Computed values

Crystal  Symmetry  Method  Compression modulus [GPa]
Rb2Sb2SSe3  P1  PET-OMAD-S (machine-learned potential)  14